DFT results

Cd3Mg2Se6Zn (space group Cm, monoclinic), neutral vacancy on the magnesium sublattice (site 1 of 2), 36-atom cell, chemical potentials of the pure elements / SCAN+rVV10 (remark: doubtful: it includes the strain energy of another functional's geometry) / formation energy 5.38 eV
AlAs3In3Sb (space group Pm, monoclinic), neutral indium-on-antimony antisite defect, 32-atom cell, chemical potentials of the pure elements / DFT (LDA) (remark: doubtful: it includes the strain energy of another functional's geometry) / formation energy 1.41 eV
Ba5In4Mg4 (space group P-1, triclinic), neutral vacancy on the barium sublattice (4-fold site), 26-atom cell, chemical potentials of the pure elements / DFT-HSE06 (remark: doubtful: it includes the strain energy of another functional's geometry) / formation energy 0.89 eV
IrRhCuSi (space group F-43m), neutral Ir vacancy, 32-atom cell, from the pure elements / DFT-PBEsol / formation energy 1.04 eV
SSc4Se3 (space group Cmmm, orthorhombic), neutral vacancy on the selenium sublattice (site 2 of 2), 32-atom cell, chemical potentials of the pure elements / DFT-r2SCAN / formation energy 4.11 eV
Hf2S4Te2Zr (space group P3m1, trigonal), neutral vacancy on the zirconium sublattice, 36-atom cell, chemical potentials of the pure elements / rVV10 / formation energy 4.37 eV
Hf3In3Rh2 (space group P31m, trigonal), neutral vacancy on the indium sublattice, 48-atom cell, chemical potentials of the pure elements / MACE-MPA-0 (machine-learned potential) / formation energy 1.85 eV
FePt14Ta (space group P4/mmm, tetragonal), neutral nitrogen in an interstitial position, 32-atom cell, chemical potentials of the pure elements / BEEF-vdW (remark: doubtful: it includes the strain energy of another functional's geometry) / formation energy 3.11 eV
Br6CaNa2Sn (space group R3, rhombohedral), neutral vacancy on the sodium sublattice (site 1 of 2), 30-atom cell, chemical potentials of the pure elements / DFT-PBEsol / formation energy 3.41 eV
HfWTi2O8 (space group C222), neutral O vacancy (next to 1 Hf and 2 Ti), 36-atom cell, from the pure elements / DFT-HSE06 (remark: doubtful: it includes the strain energy of another functional's geometry) / formation energy 5.83 eV
Al3BaCu2 (space group P6/mmm, hexagonal), neutral copper-on-aluminum antisite defect, 36-atom cell, chemical potentials of the pure elements / r2SCAN+rVV10 / formation energy 0.70 eV
AuGeLa2 (space group P4/mmm, tetragonal), neutral native gold interstitial, 32-atom cell, chemical potentials of the pure elements / DFT-HSE06 (remark: doubtful: it includes the strain energy of another functional's geometry) / formation energy 0.63 eV
Cd2MgTe6Zn3 (space group Pmm2, orthorhombic), neutral vacancy on the tellurium sublattice (site 6 of 6), 24-atom cell, chemical potentials of the pure elements / AM05 (remark: doubtful: it includes the strain energy of another functional's geometry) / formation energy 2.96 eV
N4Zr3 (space group R-3m, rhombohedral), neutral vacancy on the nitrogen sublattice (4-fold site), 28-atom simulation cell, N-rich chemical potentials / r2SCAN+rVV10 / formation energy 2.71 eV
CuB2SnO6 (space group P-1), neutral O vacancy (site 2 of 3), 30-atom cell, from the pure elements / DFT-r2SCAN / formation energy 5.71 eV
Ti6WIr5 (space group Cmmm), neutral Ir vacancy (site 1 of 3), 36-atom cell, from the pure elements / PET-OMat-S (machine-learned potential) / formation energy 2.10 eV
Ga6PAs2Sb3 (space group P3m1), neutral Sb-on-P antisite, 48-atom cell, from the pure elements / DFT-r2SCAN / formation energy 0.31 eV
IrMgNbRu (space group F-43m, cubic), neutral vacancy on the ruthenium sublattice, 32-atom cell, chemical potentials of the pure elements / DFT-PBEsol / formation energy 1.71 eV
Pb3SSe3Sn (space group Amm2, orthorhombic), neutral tin-on-sulfur antisite defect, 32-atom cell, chemical potentials of the pure elements / PET-MAD-S 1.6 (machine-learned potential) / formation energy 2.33 eV
In5Te8Zn (space group C2, monoclinic), neutral vacancy on the indium sublattice (site 2 of 4), 28-atom cell, chemical potentials of the pure elements / DFT-PBEsol / formation energy 0.54 eV
Sc6Ru5Fe (space group Immm), neutral Sc-on-Ru antisite (site 2 of 3), 24-atom cell, from the pure elements / DFT-HSE06 (remark: doubtful: it includes the strain energy of another functional's geometry) / formation energy 2.52 eV
Ca2RuPt3Si4 (space group P-4m2), neutral Pt vacancy (4-fold site), 40-atom cell, from the pure elements / DFT-PBEsol / formation energy 3.49 eV
NbO5Se (space group P1, triclinic), neutral argon in an interstitial position, 28-atom cell, chemical potentials of the pure elements / DFT-HSE06 (remark: doubtful: it includes the strain energy of another functional's geometry) / formation energy 2.06 eV
Au4Ga2Mg2Sr3 (space group P-3m1, trigonal), neutral vacancy on the strontium sublattice (next to 6 Au and 6 Ga), 44-atom cell, chemical potentials of the pure elements / DFT-PBEsol / formation energy 3.15 eV
Ag2Sr3 (space group R-3, rhombohedral), neutral vacancy on the silver sublattice, 30-atom simulation cell, Ag-rich chemical potentials / r2SCAN+SOC (remark: doubtful: it includes the strain energy of another functional's geometry) / formation energy 0.76 eV
Ag3AlCa2Ga4 (space group P-4m2, tetragonal), neutral aluminum-on-calcium antisite defect, 30-atom cell, chemical potentials of the pure elements / r2SCAN+rVV10 (remark: doubtful: it includes the strain energy of another functional's geometry) / formation energy 2.84 eV
Ba3ScNb2O9 (space group P-3m1), neutral O vacancy (next to 1 Nb and 1 Sc), 30-atom cell, from the pure elements / DFT-r2SCAN / formation energy 6.78 eV
MgIn12Sn3 (space group P4/mmm), neutral Sn vacancy (site 1 of 2), 32-atom cell, from the pure elements / DFT-r2SCAN (remark: doubtful: it includes the strain energy of another functional's geometry) / formation energy -0.04 eV
CuO6SrTe (space group P312, trigonal), neutral hydrogen in an interstitial position, 27-atom cell, chemical potentials of the pure elements / DFT-HSE06 (remark: doubtful: it includes the strain energy of another functional's geometry) / formation energy -3.36 eV
Ag6Ca5Sr (space group P2/m, monoclinic), neutral strontium-on-calcium antisite defect (site 3 of 3), 24-atom cell, chemical potentials of the pure elements / PET-MAD-S 1.6 (machine-learned potential) / formation energy 0.17 eV
CeO (space group Fm-3m), neutral H interstitial, 32-atom cell, Ce-rich / SevenNet-l3i5 (machine-learned potential) / formation energy 0.42 eV
Pt4SbSrZn (space group P-1, triclinic), neutral vacancy on the platinum sublattice (site 2 of 4), 42-atom cell, chemical potentials of the pure elements / SOGGA (remark: doubtful: it includes the strain energy of another functional's geometry) / formation energy 2.36 eV